Calculated properties

crystal  case  method  e²qQ/h of ²⁷Al [MHz]  net spin within the atom's Voronoi cell [electrons]
w-AlN  titanium–hydrogen defect pair (Ti_Al–H_i), charge -1, spin 1/2, about Cs symmetry, nucleus: Al with 4 N at 1.85 to 1.91 Å, 3.25 Å from the atom with the most spin, mean of 2 alike  DD-PBE0 on HSE06 geometries  -3.40  0.003